Simulation summary

According to PBE+D3(BJ), InGa$_5$S$_6$ (space group Cm) has a CBM effective mass of 0.19 m_0.

According to DFT (LDA), KBiHf2O6 (space group Fm-3m) (remark: doubtful) has a CBM effective mass of 0.25 m_0.

According to PBE+D3(BJ), Al$_6$Te$_2$Se$_3$S (space group Cm) (remark: doubtful) has a CBM effective mass of 0.42 m_0.

According to optB88-vdW, ordered W$_{0.25}$Mo$_{0.75}$Se$_2$ (space group Imm2) (+1.6% biaxial strain in the (010) plane) (remark: doubtful) has a CBM effective mass of 0.59 m_0.

At the rev-vdW-DF2 level, Li$_2$TaNbO$_6$ (space group R3) (at 5 GPa) (remark: doubtful) shows a CBM effective mass of 3.62 m_0.

According to DFT-PBE, M'-lutetium tantalate (space group P2/c) (+3% biaxial strain in the (001) plane) has a CBM effective mass of 2.43 m_0.

At the r²SCAN+D3(BJ) level, bromine trifluoride (space group Cmc2$_1$) shows a CBM effective mass of 1.45 m_0.

According to DFT-PBEsol, ordered ZnS$_{0.8}$Se$_{0.2}$ (space group R3m) (+1% uniaxial strain along [1-100], other dimensions held) has a CBM effective mass of 0.15 m_0.

According to DFT-r2SCAN, SnSSe (space group Cc) (+1.6% uniaxial strain along [010]) has a CBM effective mass of 0.33 m_0.

At the DFT-PBEsol level, Na2TaNbO6 (space group Fm-3m) (-1% uniaxial strain along [110]) shows a CBM effective mass of 0.39 m_0.

According to DFT-r2SCAN, NaLaHf$_2$O$_6$ (space group Fm-3m) (remark: doubtful) has a CBM effective mass of 3.52 m_0.

According to TASK, CaZnAsI (space group Pmm2) has a CBM effective mass of 0.27 m_0.

At the RPBE level, IGZO (space group R3m) (-1.6% biaxial strain in the (0001) plane) shows a CBM effective mass of 0.20 m_0. Experiment gives unstrained InGaZnO4 (amorphous) an electron mass of 0.34 m_e.

At the DFT-PBE level, In$_2$AlN$_3$ (space group P3m1) (-1% biaxial strain in the (0001) plane) (remark: doubtful: the gap is so narrow that the bands may be inverted) shows a CBM effective mass of 0.07 m_0.

At the DFT-PBE level, Mg$_3$Be$_3$Zn$_2$S$_8$ (space group C2/m) shows a CBM effective mass of 0.63 m_0.

At the DFT-PBE level, SnGeSi$_2$O$_8$ (space group Pm) (at 7.5 GPa) shows a CBM effective mass of 0.34 m_0.

At the PBEsol+D3 level, Zn4TeSe3 (space group P-43m) (at 2 GPa) shows a CBM effective mass of 0.09 m_0.

According to PBE+D3(BJ), WMoSSe3 (space group P3m1) (+1.5% biaxial strain in the (0001) plane) (remark: doubtful) has a CBM effective mass of 0.66 m_0.

According to RPBE+D3, rock salt rubidium fluoride (-3% biaxial strain in the (110) plane) has a CBM effective mass of 0.50 m_0.

At the DFT-r2SCAN level, Sr$_2$ZrSnO$_6$ (space group P4/mbm) shows a CBM effective mass of 0.38 m_0.

According to DFT-PBEsol, lithium magnesium germanate (space group C2/m) has a CBM effective mass of 0.42 m_0.

At the DFT-PBEsol level, wurtzite GaP (space group P63mc) (+1.6% uniaxial strain along [11-20]) (remark: doubtful) shows a CBM effective mass of 0.17 m_0. In the lab, unstrained GaP (F-43m) shows an electron mass of 0.34 m_e (minimum on [100] axis, liquid-helium temperature).

According to DFT-PBEsol, NaSbSeTe (space group P3m1) has a CBM effective mass of 0.11 m_0.

At the DFT-PBEsol level, Li$_4$MoCrO$_8$ (space group Amm2) (-2.4% uniaxial strain along [010], other dimensions held) (remark: doubtful) shows a CBM effective mass of 4.87 m_0.